compound & space group & system & functional & remark & result & experiment \\
\hline
CuHfSi & Pnma & - & DFT-r2SCAN & - & shear modulus μ 95 GPa; elastic modulus (E) 239 GPa & - \\
Ni$_{2}$Co$_{13}$ & P$\bar{1}$ & - & PBEsol+DMFT at 600 K with a fixed double counting, paramagnetic & - & DMFT spectral gap in the paramagnetic state 0.0 eV; DMFT mass enhancement 3.55; Sommerfeld coefficient γ per formula unit from DMFT 708.6 mJ/(mol K²); largest unscreened (instantaneous) local moment along one axis within DMFT 1.73 Bohr magnetons; largest persistent on-site moment along one axis in the paramagnetic DMFT solution 1.21 Bohr magnetons & - \\
GdLa$_{3}$O & P4/mmm & - & DFT-r2SCAN & - & shear modulus μ 25 GPa; elastic modulus (E) 64 GPa & - \\
stannite SnBeCu$_{2}$S$_{4}$ & - & - & DFT-r2SCAN & - & heat of formation -0.6 eV atom⁻¹ & - \\
Ni$_{5}$B$_{2}$ & C2/c & - & r²SCAN+DMFT at 600 K with a fixed double counting, paramagnetic & - & DMFT spectral gap in the paramagnetic state 0.0 eV; DMFT mass enhancement 1.27; Sommerfeld coefficient γ per formula unit from DMFT 9.0 mJ/(mol K²); largest unscreened (instantaneous) local moment along one axis within DMFT 1.02 Bohr magnetons; largest persistent on-site moment along one axis in the paramagnetic DMFT solution 0.06 Bohr magnetons & - \\
CdCuAgSiS$_{4}$ & Pc & - & HSE06+D3 & - & calculated E$_{g}$ (direct) 2.38 eV; calculated E$_{g}$ (with SOC) 2.37 eV; ρ$_{calc}$ 4.57 g/cm3; formation energy ΔE$_{cp}$ relative to the most competing phases 4 meV per atom & - \\
AgGeF$_{6}$ & P$\bar{1}$ & - & DFT-HSE06 & - & calculated energy band gap 3.0 eV & - \\
SiBr$_{2}$Cl$_{2}$ & P2$_{1}$/c & - & a fit to the RPA's screening (on r²SCAN's bands) & - & range-separation parameter of the model dielectric function 1.22 Å⁻¹ & - \\
AlSrIO$_{6}$ & P312 & - & DFT-HSE06 & - & calculated E$_{g}$ (direct) 5.04 eV & - \\
Sr$_{3}$B$_{2}$S$_{6}$ & C2/c & - & DFT-r2SCAN & - & heat of formation -1.6 eV atom⁻¹ & - \\
Sn$_{2}$In$_{2}$Rh$_{3}$ & R$\bar{3}$m & - & DFT-r2SCAN & - & calculated energy band gap 0.0 eV & - \\
Ca$_{2}$Ba$_{3}$Si$_{2}$N$_{6}$ & C2/c & - & r²SCAN+rVV10 & - & shear modulus μ 37 GPa; elastic modulus (E) 97 GPa & - \\
SrZrO3 & Pnma & - & DFT-r2SCAN & - & shear modulus μ 89.7 GPa; elastic modulus (E) 227 GPa & Young's modulus = 170 GPa (perovskite) \\
Co2CrAl & Fm-3m & (110) surface & DFT-r2SCAN & - & E$_{surf}$ 2.6 J m-2 & - \\
cubic BaF$_{2}$ & Fm$\bar{3}$m & - & r²SCAN+rVV10 & - & shear modulus μ 26 GPa; elastic modulus (E) 68 GPa & shear modulus = 25 GPa, Young's modulus = 66.8 GPa (298 K, Hill average of single-crystal elastic constants) \\
PbFe$_{2}$As$_{2}$O$_{10}$H$_{2}$ & C2/m & - & derived from the RPA on the spins' coupling (on r²SCAN+U's orbitals) & - & RPA stabilization energy of the lowest antiferro- or ferrimagnetic order over FM 28 meV per magnetic atom & - \\
Cs2GeSe3 & C2/m & - & r²SCAN+rVV10 & - & ρ$_{calc}$ 4.31 g/cm3; formation energy ΔE$_{cp}$ relative to the most competing phases -33 meV per atom; cohesive energy per atom 3.36 eV atom⁻¹ & Cs2GeSe3 (monoclinic): density = 4.248 g/cm³ (X-ray density) \\
Mo2S3 & P21/m & - & DFT-r2SCAN & - & heat of formation -0.8 eV atom⁻¹ & formation enthalpy = -98 kcal/mol (298 K) \\
GaCoFe$_{3}$ & R$\bar{3}$m & - & r²SCAN+rVV10 & - & heat of formation -0.1 eV atom⁻¹ & - \\
BiSr$_{3}$N & Pm$\bar{3}$m & - & r²SCAN, under hydrostatic pressure & - & bulk modulus under hydrostatic pressure 47.8 GPa & - \\
PrAsTe & Pnma & - & DFT-HSE06 & 4f levels left out & calculated energy band gap 0.5 eV & - \\
L10 PdMn & - & - & r²SCAN+rVV10 & - & maximum on-site magnetic moment 4.10 Bohr magnetons; saturation magnetisation μ_0M_s 0.00 T; abs(P(E$_{F}$)) 0.00 %; E(lowest non-FM order) − E(FM) -169 meV per magnetic atom & PdMn (CuAuI type, P4/mmm): ordered moment = 4.4 μB (for Mn, 298 K, neutron diffraction) \\
NaGaP & P-3m1 & - & DFT-r2SCAN & - & net spin moment 0.0 μ_B/atom & - \\
Ni$_{3}$CuO$_{6}$ & Cmmm & - & DFT-r2SCAN & - & maximum zone-center phonon frequency without the nonanalytic correction 779 cm⁻¹ & - \\